Compound & Space group & Method & DOS near E$_F$ (about ±0.2 eV) [states/eV per atom] & Spin polarisation in the vicinity of the Fermi level [%] & Maximum local spin moment [μB] \\
\hline
rhombohedral Ti$_3$CrGe$_4$ (titanium chromium germanide) & #166 & SCAN+rVV10 & 0.378 & 14.14 & 2.813 \\